Computed values

compound	space group	method	remark	highest Γ-point phonon frequency [1/cm]
PbCdS2	R3m	MACE-MPA-0 (machine-learned potential)	without LO-TO splitting	270
In4As3Bi	P-43m	r2SCAN meta-GGA	without LO-TO splitting	198